First-principles data

| Compound | Symmetry | System | Functional | Remark | Result |
|---|---|---|---|---|---|
| amorphous In-Zn-O with In:Zn = 5:1 | - | O atom (bonded to 4 In; 3.85 Å from the defect) at interstitial H (charge +1; as a hydroxyl; nearest metals Zn at 2.5 Å, In at 2.6 Å, In at 2.7 Å, In at 2.9 Å and In at 3.1 Å) | LAK on r2SCAN geometries | such values missed their lab check; a learned potential made the glass | quadrupole coupling C_Q of ¹⁷O -1.89 MHz |
| 4H-silicon carbide | P6<sub>3</sub>mc | S<sub>C</sub> defect, 4H polytype, charge +1, spin 1/2, on the hexagonal site of C, about Cs symmetry, nucleus: Si with 3 C at 1.84 Å and 1 S at 2.31 Å, with the most spin | r2SCAN on HSE06 geometries | the isotropic part lacks core polarization | isotropic ²⁹Si hyperfine coupling a -64.5 MHz; axial ²⁹Si hyperfine coupling b (A∥ = a + 2b) -30.3 MHz |
| reaction Co(Me-amd)2(g) + 4 SiH3Cl(g) → CoSi2(s) + 2 CH3CHNCH3(g) + 2 SiCl2(g) + 2 HCN(g) + 7 H2(g) | - | Me-amd: N,N'-dimethylacetamidinate | rev-vdW-DF2 | this method missed its lab check, putting depositions too far uphill | electronic reaction energy 3.52 eV; reaction free energy with each gas at 1 bar (200 °C) -2.09 eV; reaction free energy with each gas at 1 bar (300 °C) -3.10 eV; reaction free energy with each gas at 1 bar (400 °C) -4.11 eV |
| gaseous Rh(NH2)4F2 | - | - | ωB97M-V//ωB97X-D3(BJ) | spin-contaminated | ground-state spin multiplicity 2 |
| the reaction MoH2Cp2* → MoH2(Cp)* + (Cp)* on Mo(321) precovered with 10.8 O per nm² | - | 1.67 nm² cell | rev-vdW-DF2 | the saddle has no imaginary mode on a rigid slab | Mo-C distance in the transition state (breaking bond) 2.89 Å; net Bader charge on the adsorbate in the transition state -1.21 e |
| substitutional Mg on an Hf site near the amorphous HfO<sub>2</sub>/amorphous InGaZn<sub>4</sub>O<sub>7</sub> interface | - | at a depth of 0.7 Å in amorphous HfO<sub>2</sub> from interface 1, 5-fold coordinated by O | HSE06 | one site in one model; a metastable level; involves a charge at which the stack's own anions bond to each other; this method missed its lab check | transition level above valence band of amorphous HfO2 (0/-1) 1.61 eV; transition level below conduction band of amorphous HfO2 (0/-1) 3.95 eV |
| reaction Rh(hfac)(CO)2* + O* → Rh(hfac)(CO)* + CO2* on Rh(100) | - | hfac: hexafluoroacetylacetonate | optB88-vdW//rev-vdW-DF2 | this method puts whole depositions too far uphill | reaction energy (each species adsorbed separately) 0.64 eV |
| additional rhodium atom in the amorphous MgAl<sub>2</sub>O<sub>4</sub> matrix | - | charge state q = +1, arithmetic mean over cells | r²SCAN | a learned potential made the glass | Bader charge of Rh (at the transition state of migration) 0.43 e; net spin moment (at the transition state of migration) 2 μB; distance from Rh to its nearest atom (at the transition state of migration) 2.20 Å; strain energy of the glass (at the transition state of migration) 2.01 eV |
| cubic iridium | Fm-3m | kink in the A-type step on the (111) surface, unreconstructed, from vicinal (659), kink spacing 9.5 Å, terrace width 8.9 Å, averaged over Ir atoms with coordination number 9 (cutoff 3.25 Å) | PBEsol | - | outward displacement from the bulk site (normal to the vicinal surface) -0.07 Å; mean change in its bond lengths from the bulk -1.1 %; centre of its occupied d states (relative to the Fermi level) -3.24 eV |
| amorphous indium gallium zinc oxide with an atomic ratio of In:Ga:Zn = 1:1:2 | - | In atom (bonded to 5 O and 1 H; to 6 O without the defect; 2.37 Å from the defect) at an O vacancy holding two H (charge +2; as one H on metal and a hydroxyl; the missing O was bonded to 2 In and 2 Zn; nearest metals Zn at 1.9 Å, In at 2.2 Å, In at 2.5 Å, Zn at 2.6 Å and Ga at 3.3 Å) | HSE06 on r2SCAN geometries | such values missed their lab check, which had only other elements; a learned potential made the glass | quadrupole coupling C_Q of ¹¹⁵In 153 MHz |
| unsupported (001) nanosheet comprising 6 cationic layers of t-ZrO<sub>2</sub> (P42/nmc) | - | hkl in the 3.6 × 3.6 × 5.2 Å cell setting, 2 NH<sub>3</sub>/26 Å² adsorbed on each face | LDA on r2SCAN+rVV10 geometries | not checked against measurements; the bare film is only metastable; it may have no barrier to the lower form; only metastable | energy change from the bare film (per NH3 taken up, negative if favorable) -1.182 eV |
| Al(CH<sub>3</sub>CH(CH<sub>2</sub>)CH<sub>3</sub>)2* + ZrI<sub>4</sub>* → Al(CH<sub>3</sub>CH(CH<sub>2</sub>)CH<sub>3</sub>)2I* + ZrI<sub>3</sub>* on Al-terminated D0_23 ZrAl<sub>3</sub>(110) | - | - | harmonic transition-state theory on r2SCAN+rVV10//rev-vdW-DF2 | the same calculation in rev-vdW-DF2 missed its lab check on barriers; close to its periodic image, so may depend on the cell's size | log10 of the forward rate constant in s⁻¹ (200 °C, per site at unit coverages) 5.3; log10 of the forward rate constant in s⁻¹ (300 °C, per site at unit coverages) 6.6; log10 of the forward rate constant in s⁻¹ (400 °C, per site at unit coverages) 7.5; log10 of the backward rate constant in s⁻¹ (300 °C, per site at unit coverages) 10.4 |
| low-cristobalite SiO<sub>2</sub>(101) (single-silanol coverage: 4.9 nm⁻²) | - | band of the C-H stretch of CH bonded to two C and Ir (4 modes per cell) at the reacting site after the step O-H* + Ir(MeCp)(chd) → O-Ir(chd)* + MeCpH (chd = 1,3-cyclohexadiene), cell covering 1.6 square nanometres | rev-vdW-DF2 | not checked against measurements; the product may have lower forms | infrared intensity (per cell, field normal to the surface) 6.4 km/mol |
| gaseous RuI(CO) | - | name: carbonyliodoruthenium | binary-encounter-Bethe (BEB) theory on G0W0 levels//ωB97X-D3(BJ) | not checked against measurements; a ground state's spin is unsure | total electron-impact ionization cross section at 10 eV 0.625 Å²; total electron-impact ionization cross section at 12 eV 2.09 Å²; total electron-impact ionization cross section at 15 eV 4.38 Å²; total electron-impact ionization cross section at 20 eV 7.48 Å²; total electron-impact ionization cross section at 30 eV 11.5 Å²; total electron-impact ionization cross section at 50 eV 14.2 Å² |
| dissociation of adsorbed Cp into adsorbed cyclo[CCHCHCHCH] and an adsorbed H atom on the Si-terminated Mo<sub>5</sub>Si<sub>3</sub>(110) surface | - | - | harmonic transition-state theory on RPBE//rev-vdW-DF2 | - | log10 of the forward rate constant in s⁻¹ (200 °C) 4.3; log10 of the forward rate constant in s⁻¹ (300 °C) 5.9; log10 of the forward rate constant in s⁻¹ (400 °C) 7.0; log10 of the backward rate constant in s⁻¹ (300 °C, per site at unit coverages) 2.2 |
| glassy InGaZnO<sub>4</sub> | - | Ga atom (neighbours O at 1.84, 1.85 and 1.89 Å; nearest metal Zn at 2.90 Å; 1.97 Å from the defect) with the most spin in its sphere at an O vacancy holding one H (charge 0; as H on metal; the missing O was bonded to 1 In, 1 Ga and 2 Zn; nearest metals Ga at 2.0 Å, Zn at 2.2 Å, In at 2.3 Å, Zn at 2.4 Å and In at 3.5 Å) | r²SCAN | not checked against measurements; a learned potential made the glass; it may ionize in a larger cell; this method's Ga and In couplings were 30 to 70% too small in two measured radicals; the isotropic part lacks core polarization; this form is never the stable one in HSE06 | isotropic ⁶⁹Ga hyperfine coupling 3247 MHz; principal ⁶⁹Ga hyperfine value (smallest in size) 3177 MHz; principal ⁶⁹Ga hyperfine value (middle in size) 3178 MHz; principal ⁶⁹Ga hyperfine value (largest in size) 3386 MHz |